DFT results

According to r2SCAN, the (10-10) surface of Ti6AuAs2 (space group P-62m) (12.1 Å film) has a density of electronic states g(E) within roughly 0.2 eV on either side of the Fermi level of 1.127 states/eV per atom. At the HSEsol+SOC level, the (110) surface of HfZrMoZn (space group F-43m) (9.3 Å film) shows a density of electronic states g(E) within roughly 0.2 eV on either side of the Fermi level of 0.658 states/eV per atom. At the r2SCAN level, a (001) slab of CrSi (space group P4/nmm, #129) (t_film = 10.3 Å) shows a density of electronic states g(E) within roughly 0.2 eV on either side of the Fermi level of 0.537 states/eV per atom, a degree of spin polarisation around E_F of 17.99 % and a maximum atom-resolved spin moment of 2.927 Bohr magnetons. According to PBEsol, the (11-20) surface of CoPd2Ni (space group R3m) (6.6 Å film) has a density of electronic states g(E) within roughly 0.2 eV on either side of the Fermi level of 1.395 states/eV per atom, a degree of spin polarisation around E_F of -70.33 % and a maximum atom-resolved spin moment of 2.073 Bohr magnetons.